Compound & Symmetry & Functional & Net moment [μB/atom] \\
\hline
AsF$_{6}$NS$_{2}$ & C2/m & rev-vdW-DF2 & 0.0 \\